* COSe (R3m), on the lattice of COS: DSH calculated E_g 6.90 eV
* Cu₂HgSiSe₄ (I4̄2m, tetragonal): HSE06 hybrid DFT calculated E_g 1.01 eV
* Pb4CdSTe4 (R3m), +2.4% shear strain between [11-20] and [1-100]: HSE12s+SOC calculated E_g 0.48 eV
* Au₂CuSn (P4/mmm, tetragonal): r²SCAN+SOC calculated E_g 0.00 eV
* VPd₂Pt (P4/mmm, tetragonal), -2.4% biaxial strain in the (100) plane: HSE06 hybrid DFT calculated E_g 0.00 eV
* CsKAg₂Te₂ (P3̄m1, trigonal): DD-r²SCANH calculated E_g 1.35 eV
* GeSi2 (I41/amd), +2% uniaxial strain along [100], other dimensions held: sX-LDA calculated E_g 0.62 eV
* MgZn₂As₂ (P3̄m1, trigonal), on the lattice of MgZn2P2: GW (G0W0@HSE06) calculated E_g 0.93 eV
* CsAuCdSe2 (Cmme), +0.75% biaxial strain in the (001) plane: DFT (PBEsol) calculated E_g 1.73 eV
* Sc₂PdZn (Immm, orthorhombic): HSE06 hybrid DFT calculated E_g 0.00 eV
* Na2LiInBr2Cl4 (P1), +1.6% uniaxial strain along [100]: HSE06 hybrid DFT calculated E_g 4.62 eV
* zinc blende aluminum phosphide, +1.2% uniaxial strain along [111]: LC-ωPBE calculated E_g 6.72 eV [experiment: unstrained AlP (F-43m): band gap 2.45 eV (300 K, indirect)]